Simulation summary

r2SCAN with HSE06's shift predicts that amorphous Si0.66Zr0.19La0.15OxNy (N/(N+O) = 0.59) (remark: a learned potential made the glass) has a theoretical Tauc gap of 3.70 eV and a refractive index at 633 nm of 2.086.
r2SCAN with HSE06's shift gives amorphous Al2O3-MgO-HfO2 (36.9 mol% MgO and 9.2 mol% HfO2, balance Al2O3) (remark: a learned potential made the glass) a theoretical Tauc gap of 5.64 eV and a refractive index at 633 nm of 1.712.
r2SCAN with HSE06's shift predicts that amorphous Ge0.1As0.5Se0.4 (remark: a learned potential made the glass; this method failed a lab check: Tauc gap, between like materials) has a theoretical Tauc gap of 1.27 eV.
r2SCAN with HSE06's shift predicts that amorphous La2O3-Ta2O5-TiO2 (31.9 mol% TiO2 and 17.6 mol% Ta2O5, balance La2O3) (remark: a learned potential made the glass) has a theoretical Tauc gap of 4.77 eV and a refractive index at 633 nm of 2.110.
r2SCAN with HSE06's shift gives amorphous Ge25Se39Te36 (remark: a learned potential made the glass; this method failed a lab check: Tauc gap, between like materials) a theoretical Tauc gap of 1.06 eV.
r2SCAN with HSE06's shift gives amorphous Ta0.78La0.13Al0.09O2.28 (remark: a learned potential made the glass) a theoretical Tauc gap of 4.80 eV and a refractive index at 633 nm of 2.032.
r2SCAN with HSE06's shift gives amorphous Ge45Se29S26 (remark: a learned potential made the glass; this method failed a lab check: Tauc gap, between like materials) a theoretical Tauc gap of 1.18 eV.
r2SCAN with HSE06's shift gives amorphous Zr60Si27Sr13 oxide (remark: a learned potential made the glass) a theoretical Tauc gap of 5.44 eV and a refractive index at 633 nm of 1.955.
r2SCAN with HSE06's shift gives amorphous Zr0.62Hf0.38OxNy (N/(N+O) = 0.43) (remark: a learned potential made the glass) a theoretical Tauc gap of 3.17 eV and a refractive index at 633 nm of 2.516.
r2SCAN with HSE06's shift gives amorphous HfO2-Ta2O5-La2O3-SiO2 (15.5 mol% Ta2O5, 8.7 mol% La2O3 and 8.7 mol% SiO2, balance HfO2) (remark: a learned potential made the glass) a theoretical Tauc gap of 5.11 eV and a refractive index at 633 nm of 2.064.
r2SCAN with HSE06's shift predicts that amorphous Si0.83Mg0.17O1.83 (remark: a learned potential made the glass) has a theoretical Tauc gap of 6.74 eV and a refractive index at 633 nm of 1.502.
r2SCAN with HSE06's shift gives amorphous Ge27Sb22Se42Te9 (remark: a learned potential made the glass; this method failed a lab check: Tauc gap, between like materials) a theoretical Tauc gap of 0.755 eV.
r2SCAN with HSE06's shift gives amorphous Ge25Sb20Si7Te48 (remark: a learned potential made the glass; this method failed a lab check: Tauc gap, between like materials) a theoretical Tauc gap of 0.608 eV.
r2SCAN with HSE06's shift predicts that amorphous Ga9Ge36Se20Te35 (remark: a learned potential made the glass; this method failed a lab check: Tauc gap, between like materials) has a theoretical Tauc gap of 0.612 eV.
r2SCAN with HSE06's shift predicts that amorphous Al32Ta7Te61 oxide (remark: a learned potential made the glass) has a theoretical Tauc gap of 4.00 eV and a refractive index at 633 nm of 1.986.
r2SCAN with HSE06's shift predicts that amorphous Si40Al31Hf29 oxynitride with 13% N (remark: a learned potential made the glass) has a theoretical Tauc gap of 4.95 eV and a refractive index at 633 nm of 1.805.
r2SCAN with HSE06's shift predicts that amorphous Si0.75Al0.19B0.06OxNy (N/(N+O) = 0.65) (remark: a learned potential made the glass) has a theoretical Tauc gap of 4.87 eV and a refractive index at 633 nm of 1.900.
r2SCAN with HSE06's shift gives amorphous La44Ti35Hf21 oxide (remark: a learned potential made the glass) a theoretical Tauc gap of 4.54 eV and a refractive index at 633 nm of 2.123.
r2SCAN with HSE06's shift gives amorphous Si0.57Al0.31Ca0.12OxNy (N/(N+O) = 0.17) (remark: a learned potential made the glass) a theoretical Tauc gap of 5.72 eV and a refractive index at 633 nm of 1.642.
r2SCAN with HSE06's shift gives amorphous Si31Te69 (remark: a learned potential made the glass; this method failed a lab check: Tauc gap, between like materials) a theoretical Tauc gap of 1.17 eV.
r2SCAN with HSE06's shift gives amorphous Ta45Al37Hf18 oxide (remark: a learned potential made the glass) a theoretical Tauc gap of 4.81 eV and a refractive index at 633 nm of 1.986.
r2SCAN with HSE06's shift predicts that amorphous SiO2-Al2O3-Y2O3 (22 mol% Al2O3 and 11.3 mol% Y2O3, balance SiO2) (remark: a learned potential made the glass) has a theoretical Tauc gap of 6.45 eV and a refractive index at 633 nm of 1.618.
r2SCAN with HSE06's shift predicts that amorphous SiO2-Al2O3-P2O5 (16.7 mol% Al2O3 and 16.7 mol% P2O5, balance SiO2) (remark: a learned potential made the glass) has a theoretical Tauc gap of 7.18 eV and a refractive index at 633 nm of 1.501.
r2SCAN with HSE06's shift gives amorphous Ta2O5-HfO2-SiO2 (35 mol% HfO2 and 19 mol% SiO2, balance Ta2O5) (remark: a learned potential made the glass) a theoretical Tauc gap of 4.95 eV and a refractive index at 633 nm of 1.965.
r2SCAN with HSE06's shift predicts that amorphous Ge78Ti22 oxide (remark: a learned potential made the glass) has a theoretical Tauc gap of 4.92 eV and a refractive index at 633 nm of 1.737.
r2SCAN with HSE06's shift predicts that amorphous Zr0.8Mg0.12Sr0.08OxNy (N/(N+O) = 0.06) (remark: a learned potential made the glass) has a theoretical Tauc gap of 4.16 eV and a refractive index at 633 nm of 2.177.
r2SCAN with HSE06's shift predicts that amorphous Al2O3-Y2O3-ZrO2 (30 mol% Y2O3 and 18.2 mol% ZrO2, balance Al2O3) (remark: a learned potential made the glass) has a theoretical Tauc gap of 5.80 eV and a refractive index at 633 nm of 1.838.
r2SCAN with HSE06's shift gives amorphous Al68Hf32 oxide (remark: a learned potential made the glass) a theoretical Tauc gap of 5.85 eV and a refractive index at 633 nm of 1.842.
r2SCAN with HSE06's shift predicts that amorphous La2O3-ZrO2 (40.8 mol% La2O3, balance ZrO2) (remark: a learned potential made the glass) has a theoretical Tauc gap of 5.22 eV and a refractive index at 633 nm of 2.096.
r2SCAN with HSE06's shift predicts that amorphous Ge31S69 (remark: a learned potential made the glass; this method failed a lab check: Tauc gap, between like materials) has a theoretical Tauc gap of 2.30 eV.
r2SCAN with HSE06's shift gives amorphous Si82Al18 oxide (remark: a learned potential made the glass) a theoretical Tauc gap of 7.11 eV and a refractive index at 633 nm of 1.476.
r2SCAN with HSE06's shift gives amorphous Al0.51Si0.49OxNy (N/(N+O) = 0.13) (remark: a learned potential made the glass) a theoretical Tauc gap of 5.93 eV and a refractive index at 633 nm of 1.644.